Simulation summary

wurtzite AlN (P63mc), Ge on Al's site, charge -1, atom: N with 3 Al at 1.86 to 1.88 Å and 1 Ge at 2.02 Å, 2.0 Å from the defect / HSE06 ΔSCF on r²SCAN geometries (remark: such values missed their lab check) / N 1s binding energy shift with respect to the pristine bulk -0.72 eV
β-Si3N4 (P63/m), Mg on Si's site next to interstitial H, charge -1, atom: N with 2 Si at 1.65 Å and 1 Mg at 1.91 Å, 1.9 Å from the defect / HSE06 ΔSCF on r²SCAN geometries (remark: such values missed their lab check) / N 1s core-level shift relative to the same site in the perfect crystal -2.21 eV / N 1s BE shift referenced to the mean over N sites in the pristine host -2.10 eV
c-Si, pair made of a substitutional N atom and a N interstitial (N_Si–N_i), charge 0, atom: N with 3 Si at 1.77 to 1.82 Å, part of the defect / r²SCAN ΔSCF (remark: such values missed their lab check; one k-point can split like atoms by about 0.3 eV) / N 1s BE shift referenced to the nitrogen-on-silicon defect with charge -1 0.34 eV / N 1s initial-state CLS vs. N_Si (q = -1) 0.10 eV / final-state component of the N 1s CLS (vs. N_Si with q = -1) 0.24 eV
clean m-ZrO2(-111), N atom (in C2H6N; bonded to 2 C, and to Zr of the surface) of the adsorbed product of the step Hf(NMe2)4 → Hf(NMe2)3* + NMe2*, at a coverage of 0.75/nm² / PBEsol ΔSCF on r²SCAN+rVV10 geometries (remark: not checked against measurements; the product may have lower forms) / N 1s ΔBE (ref.: N bound to 2 C and 1 Hf in gaseous Hf[N(CH3)2]4) -0.94 eV
bare CoSi2(111), ending in a Si-Co-Si trilayer, N atom (bonded to H, and to 3 Si of the surface) of intact adsorbed NH, coverage 0.91 per nm² / PBEsol ΔSCF on r²SCAN+rVV10 geometries (remark: not checked against measurements; a bond of the surface opens) / EB(N 1s) + Φ(adsorbate-free surface) − EB(N 1s of N bonded to 3 H in gas-phase NH3) -1.99 eV
amorphous SiO2 with 4.1 OH per nm², N atom (in a molecule with no bond to the surface; bonded to H, N and C) of intact adsorbed benzotriazole, coverage 0.69 per nm² / r²SCAN ΔSCF on r²SCAN+rVV10 geometries (remark: not checked against measurements; one small patch, and a learned potential made the glass; the surface is metastable, as it has a lower form) / core-level N 1s binding-energy shift (relative to N bonded to H, C and N in gaseous benzotriazole) 0.08 eV / initial-state part of the N 1s shift (relative to N bonded to H, C and N in gaseous benzotriazole) 0.89 eV / final-state (screening) part of the N 1s shift (relative to N bonded to H, C and N in gaseous benzotriazole) -0.81 eV
Si3N4/Al0.25Ga0.75N (polar faces), N atom (bonded to 2 Al at 1.84 to 1.90 Å and 2 Ga at 1.95 to 2.00 Å; 1.8 Å from the defect's centre; 1.3 Å into the Al0.25Ga0.75N from the interface at the metal face (0001) of Al0.25Ga0.75N) at an Al dangling bond (backed by three N) (charge +1; 1.2 Å into the Al0.25Ga0.75N from the interface at the metal face (0001) of Al0.25Ga0.75N) in a stack / HSE06 ΔSCF (remark: atoms' shifts narrowly missed their lab check; one small model of the interface) / change in the same atom's N 1s binding energy on introducing the defect 0.71 eV
Si3N4-on-silicon system with (001) substrate orientation, N atom (bonded to 3 Si at 1.76 to 1.79 Å; 4.3 Å into the amorphous Si3N4 from the interface) in a stack / HSE06 ΔSCF (remark: atoms' shifts narrowly missed their lab check; one small model of the interface) / N 1s XPS peak shift towards higher binding energy from the average position inside the amorphous Si3N4 0.38 eV
bare W(110) surface, N atom (in H7NSi3; bonded to 3 Si, and to W of the surface) of reacted trisilylamine (split into H8NSi3 (on W) and H (on W)), at a coverage of 0.88/nm² / RPBE ΔSCF on r²SCAN+rVV10 geometries (remark: not checked against measurements; other products may be lower) / EB(N 1s) + Φ(adsorbate-free surface) − EB(N 1s of N bonded to 3 Si in gas-phase SiH3(NSi2H6)) -1.71 eV
SiO2/Si3N4 stack (structure 2), N atom (bonded to 3 Si at 1.73 to 1.77 Å; 3.2 Å from the defect's centre; 5.2 Å into the amorphous Si3N4 from the interface) at a Si dangling bond (backed by three N) (charge -1; 5.4 Å into the amorphous Si3N4 from the interface) in a stack / PBEsol ΔSCF on HSE06 geometries (remark: atoms' shifts narrowly missed their lab check; one small model of the interface; the defect has rebonded away from its first site) / N 1s BE shift (reference: mean peak position inside the amorphous Si3N4, defect absent) 0.17 eV / ΔE_init(N 1s) relative to the mean binding energy inside defect-free a-Si3N4 0.24 eV / screening contribution to the N 1s binding-energy shift with respect to the average inside the a-Si3N4 without the defect -0.07 eV
non-crystalline Al2O3 layer over a non-crystalline Si3N4 underlayer, N atom (bonded to 3 Si at 1.68 to 1.75 Å; 3.9 Å into the amorphous Si3N4 from the interface) in a stack / PBEsol ΔSCF on HSE06 geometries (remark: atoms' shifts narrowly missed their lab check; one small model of the interface) / N 1s XPS peak shift towards higher binding energy from the average position inside the amorphous Si3N4 0.13 eV / initial-state shift ΔEB of the N 1s level relative to its mean in the interior of the amorphous Si3N4 0.22 eV / final-state (relaxation) component of the N 1s chemical shift referenced to the mean peak position inside the amorphous Si3N4 -0.09 eV
bare a-InGaZnO4, N atom (bonded to 2 C and Hf, and to Zn of the surface) of intact adsorbed Hf(NMe2)4, at a coverage of 0.86/nm² / r²SCAN ΔSCF on r²SCAN+rVV10 geometries (remark: not checked against measurements; one small patch, and a learned potential made the glass; partly dissociated, with a bond stretched by over 18%) / N 1s ΔBE (ref.: N bound to 2 C and 1 Hf in gaseous Hf[N(CH3)2]4) 1.43 eV / initial-state N 1s binding energy shift (vs. N bound to 2 C and Hf in gaseous TDMAH) 2.53 eV / N 1s binding-energy shift due to final-state effects, relative to nitrogen bonded to 2 C and Hf in gaseous tetrakis(dimethylamido)hafnium -1.10 eV
pristine TiN (100) facet, N atom (in C9H24HfN3; bonded to 2 C and Hf, and to Ti of the surface; one of 2 alike) of the adsorbed product of the step Hf(NEtMe)4 → Hf(NEtMe)3* + NEtMe*, at a coverage of 0.86/nm² / RPBE ΔSCF on r²SCAN+rVV10 geometries (remark: not checked against measurements; the product may have lower forms; the hole is probably overscreened in this small cell) / core-level N 1s binding-energy shift (relative to N bonded to 2 C and Hf in gaseous Hf(NEtMe)4, after adding the adsorbate-free surface's work function) -0.77 eV
pristine RuAl (110) facet, N atom (bonded to 2 H and C, and to Ru of the surface) of intact adsorbed MeNH2, at a coverage of 1.00/nm² / RPBE ΔSCF on r²SCAN+rVV10 geometries (remark: not checked against measurements) / core-level N 1s binding-energy shift (relative to N bonded to 2 H and C in gaseous MeNH2, after adding the adsorbate-free surface's work function) -0.41 eV
bare Ir(111) surface, N atom (in C4H13NSi2; bonded to H and 2 Si, and to Ir of the surface) of reacted SiMe3(NHSiMe3) (split into C4H13NSi2 (on Ir) and 2 × CH3 (on Ir)), at a coverage of 0.98/nm² / RPBE ΔSCF on r²SCAN+rVV10 geometries (remark: not checked against measurements; other products may be lower) / core-level N 1s binding-energy shift (relative to N bonded to H and 2 Si in gaseous SiMe3(NHSiMe3), after adding the adsorbate-free surface's work function) 0.37 eV
hydroxylated (-111) surface of monoclinic HfO2 with 2.3 terminal and 2.3 bridging OH groups per nm², N atom (bonded to 3 H, and to Hf of the surface; donating an H bond to O) of intact adsorbed NH3, at a coverage of 0.76/nm² / r²SCAN ΔSCF on r²SCAN+rVV10 geometries (remark: not checked against measurements) / N 1s binding energy shift relative to N bonded to 3 H in gas-phase NH3 -0.45 eV / N 1s initial-state shift vs. N bound to 3 H in NH3(g) 1.49 eV / final-state relaxation contribution to the N 1s chemical shift from nitrogen bonded to 3 hydrogen atoms in the free NH3 molecule -1.94 eV
(0001)-oriented GaN with three-quarters of a monolayer of fluorine atoms, referenced to the topmost gallium layer, surface N atom (bonded to 4 Ga; 2.3 Å below the surface's top heavy atom; one of 7 alike) / HSE06 ΔSCF on r²SCAN+rVV10 geometries (remark: its lab check passed, but had no case like this; the slab has an unscreened polarization field; the slab's own field lowers the top's lines by roughly 0.2 eV against the substrate's) / XPS chemical shift of N 1s from the substrate component 0.07 eV
2H-WSe2 (No. 194), pair made of Cl replacing Se and N replacing Se (Cl_Se–N_Se), 2H polytype, at the measured lattice, charge 0, atom: N with 3 W at 2.00 Å, part of the defect / PBEsol ΔSCF on r²SCAN geometries (remark: such values missed their lab check) / N 1s BE shift referenced to the nitrogen-on-selenium defect with charge -1 0.61 eV
C (No. 227), pair made of a substitutional Ge atom and a substitutional N atom (Ge_C–N_C), charge -1, atom: N with 2 C at 1.38 Å and 1 Ge at 1.71 Å, part of the defect / r²SCAN ΔSCF (remark: such values missed their lab check) / N 1s BE shift referenced to the nitrogen-on-carbon defect with charge +1 -6.55 eV / N 1s initial-state CLS vs. N_C (q = +1) -7.07 eV / final-state component of the N 1s CLS (vs. N_C with q = +1) 0.52 eV
bare Rh(111), N atom (in C2H6NSi; bonded to 2 C and Si) of reacted SiH3(NMe2) (split into C2H6NSi (on Rh) and 3 × H (on Rh)), coverage 1.01 per nm² / RPBE ΔSCF on r²SCAN+rVV10 geometries (remark: not checked against measurements; other products may be lower) / core-level N 1s binding-energy shift (relative to N bonded to 2 C and Si in gaseous SiH3(NMe2), after adding the adsorbate-free surface's work function) -0.98 eV
hydroxylated anatase TiO2(001) surface (4.7 terminal OH/nm²), N atom (in C6H6N; bonded to H and C, and to Ti of the surface) of the adsorbed product of the step OH* + aniline → NHPh* + H2O, at a coverage of 0.78/nm² / PBEsol ΔSCF on r²SCAN+rVV10 geometries (remark: not checked against measurements; the real surface's full reconstruction is left out; the product may have lower forms) / N 1s binding energy shift relative to N bonded to 2 H and C in gas-phase aniline -2.27 eV
TiSi2(001) (Strukturbericht C54, clean surface), N atom (bonded to H and 2 C, and to Ti of the surface) of intact adsorbed HNMe2, at a coverage of 0.64/nm² / RPBE ΔSCF on r²SCAN+rVV10 geometries (remark: not checked against measurements; the thin slab distorts; the surface is metastable, as it has a lower form) / core-level N 1s binding-energy shift (relative to N bonded to H and 2 C in gaseous HNMe2, after adding the adsorbate-free surface's work function) -0.58 eV
ordered Hf0.5Zr0.5O2 (No. 7), pair made of N replacing O and an O vacancy defect (N_O–Vac_O), polar orthorhombic phase, Hf and Zr in alternate (001) planes, charge +1, on the O site with 2 Hf at 2.04 to 2.13 Å and 1 Zr at 2.17 Å and the O site with 2 Hf at 2.13 to 2.25 Å and 2 Zr at 2.13 to 2.26 Å, atom: N with 2 Hf at 2.06 to 2.26 Å, 2 Zr at 2.13 to 2.23 Å and 3 O at 2.59 to 2.67 Å, part of the defect / HSE06 ΔSCF on r²SCAN geometries (remark: such values missed their lab check) / N 1s BE shift referenced to the nitrogen-on-oxygen defect with charge -1 0.72 eV
bare, unpassivated (0001) surface of the α polymorph of Al2O3, N atom (bonded to 2 C and Zr, and to Al of the surface; one of 3 alike) of intact adsorbed Zr(NEtMe)4, at a coverage of 0.73/nm² / HSE06 ΔSCF on r²SCAN+rVV10 geometries (remark: not checked against measurements) / N 1s core-level shift with respect to N bound to 2 C and Zr in gaseous Zr(NEtMe)4 0.85 eV
SiO2/Si(001) structure after nitridation, N atom (bonded to 3 Si at 1.74 to 1.79 Å; 3.2 Å from the defect's centre; 2.1 Å into the amorphous SiO2 from the interface) at a Si dangling bond (backed by three Si, a centre of the Pb family) (charge -1; 1.0 Å into the Si from the interface) in a stack / r²SCAN ΔSCF on HSE06 geometries (remark: atoms' shifts narrowly missed their lab check; one small model of the interface) / change in the same atom's N 1s binding energy on introducing the defect -0.74 eV
bare Mo(110) surface, N atom (bonded to 2 C and Si, and to Mo of the surface) of intact adsorbed SiMe3(NEt2), at a coverage of 0.89/nm² / r²SCAN ΔSCF on r²SCAN+rVV10 geometries (remark: not checked against measurements) / core-level N 1s binding-energy shift (relative to N bonded to 2 C and Si in gaseous SiMe3(NEt2), after adding the adsorbate-free surface's work function) 0.60 eV / initial-state part of the N 1s shift (relative to N bonded to 2 C and Si in gaseous SiMe3(NEt2), after adding the adsorbate-free surface's work function) 2.93 eV / final-state (screening) part of the N 1s shift (relative to N bonded to 2 C and Si in gaseous SiMe3(NEt2), after adding the adsorbate-free surface's work function) -2.33 eV
Si-face 4H-SiC(0001) with 1 ML of H in on-top sites, N atom (in C6H18HfN3; bonded to 2 C and Hf; one of 3 alike) of the adsorbed product of the step Si-H* + Hf(NMe2)4 → Si-Hf(NMe2)3* + HNMe2, at a coverage of 1.02/nm² / HSE06 ΔSCF on r²SCAN+rVV10 geometries (remark: not checked against measurements; the product may have lower forms) / N 1s ΔBE (ref.: N bound to 2 C and 1 Hf in gaseous Hf[N(CH3)2]4) 0.26 eV
Ru(0001) surface with a 1/4 ML p(2×2) oxygen adlayer in hcp hollow sites, N atom (bonded to 2 C and Sn, and to Ru of the surface; one of 2 alike) of intact adsorbed Sn(NMe2)4, at a coverage of 0.99/nm² / PBEsol ΔSCF on r²SCAN+rVV10 geometries (remark: not checked against measurements; at best metastable, as a reacted form is lower; a bond of the surface opens) / N 1s core-level shift (CLS) from N bonded to 2 C and one Sn in the isolated Sn(NMe2)4 molecule, aligned to the vacuum level by adding the adsorbate-free slab's work function -0.65 eV
m-HfO2(010) with TiN(001) top and bottom electrodes and 3.7 additional O atoms per nm², N atom (bonded to 6 Ti at 2.10 to 2.14 Å; 3.0 Å from the defect's centre; 2.1 Å into the electrode from the electrode's outer plane) at O on N's site (4.2 Å into the electrode from the electrode's outer plane) in a stack / PBEsol ΔSCF on r²SCAN geometries (remark: atoms' shifts narrowly missed their lab check; one small model of the interface) / change in the same atom's N 1s binding energy on introducing the defect 0.09 eV / N 1s initial-state shift referenced to the same atom without the defect 0.07 eV / contribution of final-state screening to the nitrogen 1s XPS shift compared with the same atom without the defect 0.02 eV